rhombohedral CdHgZn₂S₄ in R3m, #160, Sb incorporated on the S sublattice (SbS) (next to 3 Hg and 1 Zn), 1-in-16 replacement; DFT-PBEsol (remark: doubtful: the moment doesn't fit the electron count, so bands are partly filled on this k-mesh); net spin magnetization integrated over the cell 0.558 μB; maximum atom-resolved spin moment 0.107 μB
hexagonal Na3Sb in P63/mmc, Mg substituting for Na (11-fold site), 1 in 18; HSE03 (remark: doubtful); net spin magnetization integrated over the cell 0.500 μB; maximum atom-resolved spin moment 0.010 μB
WVS2Se2 in P3m1, Bi substituting for W, 1 in 4; DFT-HSE06; net spin magnetization integrated over the cell 3.436 μB; maximum atom-resolved spin moment 1.140 μB
B20 CoSi in P213, Fe substituting for Co, 12.5% Fe; DFT-PBEsol; net spin magnetization integrated over the cell 0.901 μB; maximum atom-resolved spin moment 0.363 μB